Tl$_{3}$TaSe$_{4}$ (I$\bar{4}$3m, #217) by DFT-HSE06 -> computed band gap E$_{g}$ 2.91 eV
Tc$_{3}$NiPd$_{2}$ (P6$_{3}$/mmc, #194), neutral $\mathrm{V_{Ni}}$ by DFT-r2SCAN -> net magnetic moment of the vacancy supercell relative to the pristine supercell 0.00 μB